Simulation summary

## monoclinic Mg₂N₃Ta (space group C2/m)
optPBE-vdW results
bulk modulus: 188 GPa

## VMo2 (space group C2/m)
PET-MAD-S 1.6 (machine-learned potential) results
bulk modulus: 188 GPa

## VW2Cr3 (space group P4/mmm)
MACE-MPA-0 (machine-learned potential) results
bulk modulus: 338 GPa

## tetragonal Bi₂InTi₅ (space group I4/mcm)
PBEsol results
bulk modulus: 113 GPa

## tetragonal Co₃Ti₂Y (space group P4/mmm)
MACE-MPA-0 (machine-learned potential) results
bulk modulus: 125 GPa

## tetragonal In₂S₄Zn (space group P-42m)
PET-OMat-S (machine-learned potential) results
bulk modulus: 41 GPa

## Rh2Co3 (space group I4/mmm)
PBEsol results
bulk modulus: 247 GPa

## Sr2Ga2Ge (space group C2/m)
PBEsol results
bulk modulus: 42 GPa

## tetragonal MoNi₂ (space group I4/mmm)
PBEsol results
bulk modulus: 247 GPa

## monoclinic ordered CdS₀.₂Te₀.₂Se₀.₆ (space group Cm)
PET-MAD-S 1.6 (machine-learned potential) results
bulk modulus: 58 GPa

## Y2Sc4AsS5 (space group P1)
PET-MAD-S 1.6 (machine-learned potential) results
bulk modulus: 92 GPa

## tetragonal BiCoLa₃ (space group I4/mcm)
MACE-MPA-0 (machine-learned potential) results
remark: doubtful
bulk modulus: 44 GPa